DFT results

- I-42d ZnGeAs2(100) on P-4m2 Si3Ge(110) [diamond structure (100)], fit 2: r²SCAN+rVV10 shortest distance across 2.32 Å
- orthorhombic YGe(001) grown on rhombohedral BaB2O4(11-20): r²SCAN+rVV10 shortest distance across 2.22 Å, interface dipole 1.73 eV
- orthorhombic FeP2(010) grown on trigonal AlAsO4(01-12): r²SCAN+rVV10 shortest distance across 1.54 Å
- cubic TiN(100) grown on tetragonal Ba4Sb2O(001): r²SCAN+rVV10 shortest distance across 2.82 Å, interface dipole 0.47 eV
- hexagonal Mg(0001) grown on cubic SrTiO3(100): r²SCAN+rVV10 shortest distance across 1.96 Å, interface dipole 0.02 eV
- TiSi2(010) (Cmcm) grown on monoclinic ScNbO4(010): r²SCAN+rVV10 shortest distance across 1.99 Å, interface dipole 0.69 eV
- Pnma TiSi(110) on P63/mmc K3Bi(10-11): r²SCAN+rVV10 shortest distance across 2.84 Å, interface dipole 2.42 eV
- P63/mmc ZrNi3(10-10) on I-42d MgSiAs2(110): r²SCAN+rVV10 shortest distance across 2.22 Å, interface dipole 0.41 eV
- tetragonal Y2BiO2(101) grown on hexagonal InN(10-10): r²SCAN+rVV10 shortest distance across 2.20 Å, interface dipole -2.14 eV
- InSe(0001) (P-6m2) grown on cubic Ge(111): r²SCAN+rVV10 shortest distance across 3.42 Å
- cubic YPt3(110) grown on monoclinic In6S7(100): r²SCAN+rVV10 shortest distance across 2.28 Å, interface dipole 0.07 eV
- tetragonal Sn(100) grown on monoclinic Ga2O3(100): r²SCAN+rVV10 shortest distance across 3.01 Å, interface dipole -0.10 eV